DFT results

| formula | space group | case | method | result |
|---|---|---|---|---|
| BaSrNF | R3m, rhombohedral | at 300 K | DFT (r2SCAN) | a-axis phonon thermal conductivity κph 3.5 W m-1 K-1; lattice contribution to the b-axis thermal conductivity 3.5 W m-1 K-1; κph ∥ c 1.6 W m-1 K-1 |
| Sr2PN3 | Cmce, orthorhombic | at 300 K | DFT (r2SCAN) | phonon thermal conductivity 6.7 W m-1 K-1; isotopically pure κph 6.7 W m-1 K-1; κph with boundary scattering for 100 nm grains 3.9 W m-1 K-1; phononic thermal diffusivity 3.2 mm²/s; constant-volume volumetric heat capacity ρc_v 2.09 MJ/(m³ K); anharmonic phonon line width in % of frequency (heat-capacity-weighted average) 1.4 |